Computed values

With DFT-PBEsol, we obtain for AlGa2InSb4 (No. 25) (ε_biax = -2.25% in the (100) plane) a lattice constant a of 4.475 Å, a lattice constant b of 4.309 Å, a lattice constant c of 12.16 Å, a density of 5.442 g/cm³, a mean distance to the nearest neighbour of 2.647 Å and a shortest distance from Sb to its first shell of neighbours of 2.624 Å.

Calculations on CoMoRe6 (No. 187) with DFT-PBEsol yield a lattice constant a of 5.448 Å, a lattice constant c of 4.401 Å, a density of 18.67 g/cm³ and a mean distance to the nearest neighbour of 2.678 Å.

As measured, MnNbO4 (rutile, P42/mnm) has a density of 5.02 g/cm³ (293 K, pycnometry). Calculations on MnNbO4 (No. 119) with DFT-PBE yield a lattice constant a of 3.925 Å, a lattice constant c of 9.623 Å, a density of 4.746 g/cm³ and a mean distance to the nearest neighbour of 1.998 Å.

Calculations on Sn3PtS8 (R-3m) (-0.8% biaxial strain in the (0001) plane) with DFT-PBEsol yield a lattice constant a of 7.248 Å, a lattice constant c of 17.60 Å, a density of 5.026 g/cm³, a mean distance to the nearest neighbour of 2.459 Å, a shortest distance from Pt to its first shell of neighbours of 2.384 Å and a longest distance from Pt to its first shell of neighbours of 2.384 Å.

Calculations on Co3O6Pd2Pt (No. 12) (ε_biax = +1.5% in the (010) plane) with DFT-PBEsol yield a lattice constant a of 12.06 Å, a lattice constant b of 2.772 Å, a lattice constant c of 8.908 Å, a density of 9.184 g/cm³, a mean distance to the nearest neighbour of 1.920 Å and a shortest distance from Co to its first shell of neighbours of 1.886 Å.

With PBE+U, we obtain for CoNb2O9Pb3 (No. 8) a lattice constant a of 5.762 Å, a lattice constant b of 17.32 Å, a lattice constant c of 4.265 Å and a β of the conventional cell of 90.50 °.

With PBE+D3(BJ), we obtain for AlPS4 (P-42c) (+0.8% biaxial strain in the (001) plane) a lattice constant a of 5.730 Å, a density of 2.199 g/cm³, a mean distance to the nearest neighbour of 2.102 Å, a shortest distance from P to its first shell of neighbours of 2.069 Å and a longest distance from P to its first shell of neighbours of 2.069 Å.

With DFT-PBE, we obtain for O6Pb2TaTi (No. 123) (-0.8% [110] uniaxial strain) a lattice constant a of 4.027 Å, a lattice constant c of 8.101 Å, a density of 9.346 g/cm³, a mean distance to the nearest neighbour of 2.156 Å, a shortest distance from Ti to its first shell of neighbours of 2.013 Å and a longest distance from Ti to its first shell of neighbours of 2.036 Å.

Calculations on SnHfS2Se2 (P2/m) with PBE+D3(BJ) yield a lattice constant a of 5.955 Å, a lattice constant b of 3.693 Å, a lattice constant c of 6.453 Å, a density of 6.077 g/cm³, a mean distance to the nearest neighbour of 2.603 Å and a β of the conventional cell of 91.59 °.

With DFT-PBE, we obtain for CuNa2NbO4 (No. 187) a lattice constant a of 3.493 Å, a lattice constant c of 10.48 Å, a density of 3.994 g/cm³ and a mean distance to the nearest neighbour of 2.033 Å.

With DFT-PBEsol, we obtain for Hf2O8TiV (No. 12) (ε_biax = -1.6% in the (001) plane) a lattice constant a of 9.184 Å, a lattice constant b of 6.072 Å, a lattice constant c of 4.760 Å, a density of 7.303 g/cm³, a mean distance to the nearest neighbour of 1.954 Å and a shortest distance from O to its first shell of neighbours of 1.912 Å.

Experiment gives Au5Ba (P6/mmm) a = 5.69, c = 4.54 Å (CaZn5 type). With DFT-PBEsol, we obtain for Au5Ba (No. 191) a lattice constant a of 5.712 Å, a lattice constant c of 4.532 Å, a density of 14.55 g/cm³ and a mean distance to the nearest neighbour of 2.885 Å.

With DFT-PBE, we obtain for F3LiNa2 (No. 164) a lattice constant a of 3.171 Å, a lattice constant c of 7.847 Å, a density of 2.671 g/cm³, a mean distance to the nearest neighbour of 2.227 Å, a shortest distance from F to its first shell of neighbours of 2.151 Å and a longest distance from F to its first shell of neighbours of 2.303 Å.

With DFT-PBE, we obtain for TaNbO5 (P1) (P1 order with 67% unlike pairs) a lattice constant a of 5.530 Å, a lattice constant b of 6.785 Å and a lattice constant c of 8.673 Å.

In the lab, unstrained CO2 (solid, Pa-3) shows a density of 1.54 g/cm³ (194.7 K, initial density of shock-experiment sample). With DFT-PBEsol, we obtain for α-cristobalite-like CO2 (ε_biax = -3.6% in the (001) plane) a lattice constant a of 3.884 Å, a lattice constant c of 5.721 Å, a density of 3.388 g/cm³, a mean distance to the nearest neighbour of 1.378 Å, a shortest distance from O to its first shell of neighbours of 1.378 Å and a longest distance from O to its first shell of neighbours of 1.395 Å.

Calculations on Co6Nb7 (No. 166) (ε_biax = +1.5% in the (0001) plane) with DFT-PBE yield a lattice constant a of 5.046 Å, a lattice constant c of 25.75 Å, a density of 8.810 g/cm³, a mean distance to the nearest neighbour of 2.550 Å, a shortest distance from Co to its first shell of neighbours of 2.458 Å and a longest distance from Co to its first shell of neighbours of 3.041 Å.

Calculations on MoReS3Se (No. 156) (ε_biax = +3% in the (0001) plane) with PBE+D3(BJ) yield a lattice constant a of 3.229 Å, a lattice constant c of 12.06 Å, a density of 6.976 g/cm³, a mean distance to the nearest neighbour of 2.427 Å, a shortest distance from Re to its first shell of neighbours of 2.371 Å and a longest distance from Re to its first shell of neighbours of 2.563 Å.

In experiments on unstrained Cu2O2Sr (I41/amd), a = 5.48 Å (single crystal, X-ray diffraction) and the density is 5.54 g/cm³ (single crystal, X-ray density, X-ray diffraction). Calculations on Cu2O2Sr (No. 141) (ε_biax = +3% in the (001) plane) with DFT-PBE yield a lattice constant a of 5.711 Å, a lattice constant c of 9.683 Å, a density of 5.189 g/cm³, a mean distance to the nearest neighbour of 1.978 Å, a shortest distance from Cu to its first shell of neighbours of 1.864 Å and a longest distance from Cu to its first shell of neighbours of 1.864 Å.

Calculations on Mg2O6TiZr (No. 123) (5 GPa) with DFT-PBE yield a lattice constant a of 5.548 Å, a lattice constant c of 3.958 Å, a density of 3.866 g/cm³, a mean distance to the nearest neighbour of 2.100 Å and a mean distance from the Mg site to its 12 nearest neighbours of 2.783 Å.

With DFT-PBEsol, we obtain for BAlN2 (Cm) a lattice constant a of 10.43 Å, a lattice constant b of 2.821 Å, a lattice constant c of 4.977 Å, a density of 3.369 g/cm³, a mean distance to the nearest neighbour of 1.662 Å and a β of the conventional cell of 117.6 °.

Calculations on ZrTiS4 (I-4m2) (+1% biaxial strain in the (110) plane) with DFT-PBEsol yield a lattice constant a of 4.937 Å, a lattice constant c of 10.50 Å, a density of 3.469 g/cm³, a mean distance to the nearest neighbour of 2.428 Å, a shortest distance from Zr to its first shell of neighbours of 2.480 Å and a longest distance from Zr to its first shell of neighbours of 2.526 Å.

With DFT-PBE, we obtain for Ni2GeSi (Pmn21) (+2.4% uniaxial strain along [001]) a lattice constant a of 3.340 Å, a lattice constant b of 5.334 Å, a lattice constant c of 5.879 Å, a density of 6.917 g/cm³, a mean distance to the nearest neighbour of 2.329 Å and a shortest distance from Ge to its first shell of neighbours of 2.371 Å.

With DFT-PBEsol, we obtain for Ruddlesden-Popper O4Sr2Zr a lattice constant a of 4.108 Å, a lattice constant c of 12.68 Å, a density of 5.130 g/cm³ and a mean distance to the nearest neighbour of 2.160 Å.

With DFT-PBE, we obtain for AgTe3 (No. 229) (-1.5% [111] uniaxial strain) a lattice constant a of 6.139 Å, a density of 7.045 g/cm³, a mean distance to the nearest neighbour of 3.070 Å, a shortest distance from Ag to its first shell of neighbours of 3.070 Å, a longest distance from Ag to its first shell of neighbours of 3.070 Å and a mean transverse strain of 0.581 %.